Calculated properties

## isolated (110)-oriented GaN slab with 10 cation planes, cut from the F-43m zinc blende structure, Miller indices referred to a 4.5 × 4.5 × 4.5 Å cell, 2×2 surface cell, 3 H2O adsorbed per 57 Å² cell on each surface
LDA on r²SCAN+rVV10 geometries results
remark: not checked against measurements; sensitive to the arrangement of H
magnitude of the vacuum-level offset between the two faces: 0.00 eV

## unsupported (010) thin film of polar orthorhombic HfO2 (space group Pmn21) with a thickness of 6 metal-atom layers, indexed with a = 3.4 Å, b = 5.1 Å, c = 3.8 Å, coverage of 1 H2O per 26 Å² on each surface
r²SCAN+rVV10 results
remark: not checked against measurements; sensitive to the arrangement of H
magnitude of the vacuum-level offset between the two faces: 0.01 eV
ionisation energy minus that of the adsorbate-free film (taken from the bulk valence band edge, mean of both sides): -1.67 eV

## T-phase (P42/nmc) Hf0.5Zr0.5O2 (001) film with 6 layers of metal ions and vacuum on both sides, Miller indices referred to a 3.6 × 3.6 × 5.2 Å cell, alternating Hf and Zr planes, 1 HF adsorbed per 26 Å² cell on each surface
HSE06 on r²SCAN+rVV10 geometries results
remark: not checked against measurements; the film left that phase as it relaxed, and what it became depends on the search; sensitive to the arrangement of H
magnitude of the vacuum-level offset between the two faces: 0.15 eV

## free-standing 6-cation-layer (01-11) slab of hexagonal P-3m1 La2O3, Miller indices referred to a 3.9 × 3.9 × 6.1 Å cell, 2×1 surface cell, 8 H2O adsorbed per 55 Å² cell on each surface
PBEsol on r²SCAN+rVV10 geometries results
remark: not checked against measurements; some molecules are loosely bound and turn easily; sensitive to the arrangement of H
magnitude of the vacuum-level offset between the two faces: 0.00 eV

## free-standing α-Ga2O3(11-20) slab (corundum, R-3c) with 4 cation layers, bare slab, Miller indices for a 5.0 × 5.0 × 13.4 Å cell
PBEsol on r²SCAN+rVV10 geometries results
remark: not checked against measurements
magnitude of the vacuum-level offset between the two faces: 0.00 eV

## a free-standing (112) film of 8 cation layers cut from tetragonal (P42/nmc) ZrO2, indexed on a 3.6 × 3.6 × 5.2 Å cell, bare
HSE06 on r²SCAN+rVV10 geometries results
remark: not checked against measurements; it may have no barrier to the lower form; only metastable
magnitude of the vacuum-level offset between the two faces: 0.01 eV